{"compound": "gaseous SiF(OSiH3)", "system": "name: fluoro(siloxo)silicon", "method": "CCSD(T)//ωB97X-D3(BJ)", "remark": "not checked against measurements", "vertical ionisation energy (VIE) [eV]": 10.34, "adiabatic ionization energy (AIE) [eV]": 9.52, "adiabatic electron affinity EA_ad [eV]": 0.21, "vertical detachment energy of the anion [eV]": 0.52}